First-principles data

Calculations on Ti₂InB₂ (P-6m2) (face: (0 0 1)) with r²SCAN, with faces that PET-OMat relaxed and DFT didn't yield an E_f of a 5 nm particle (ML-relaxed slabs, no DFT relaxation) of -0.617 eV per atom.
Calculations on SrNbB₄ (P6/mmm) with PBE, with faces that PET-OMat relaxed and DFT didn't yield an E_f of a 5 nm particle (ML-relaxed slabs, no DFT relaxation) of -0.282 eV per atom.
Calculations on ZrS (P4/nmm) with r²SCAN, with faces that PET-OMat relaxed and DFT didn't yield an E_f of a 5 nm particle (ML-relaxed slabs, no DFT relaxation) of -1.598 eV per atom.
With r²SCAN, with faces that PET-OMat relaxed and DFT didn't, we obtain for KTaN₂ (P4/nmm) an E_f of a 5 nm particle (ML-relaxed slabs, no DFT relaxation) of -0.936 eV per atom.
With r²SCAN, with faces that PET-OMat relaxed and DFT didn't, we obtain for hexagonal La₂O₃ (P-3m1) (face: (0 0 1)) an E_f of a 5 nm particle (ML-relaxed slabs, no DFT relaxation) of -3.611 eV per atom.
With r²SCAN, with faces that PET-OMat relaxed and DFT didn't, we obtain for LiTa₂CS₂ (P-3m1) (face: (0 0 1)) an E_f of a 5 nm particle (ML-relaxed slabs, no DFT relaxation) of -1.089 eV per atom.
With PBEsol, with faces that PET-OMat relaxed and DFT didn't, we obtain for Zr₃Cu₂As₂Te₂ (P-3m1) an E_f of a 5 nm particle (ML-relaxed slabs, no DFT relaxation) of -0.543 eV per atom.
Calculations on B2 FeRh (Pm-3m) with r²SCAN+rVV10, with faces that PET-OMat relaxed and DFT didn't yield an E_f of a 5 nm particle (ML-relaxed slabs, no DFT relaxation) of -0.016 eV per atom.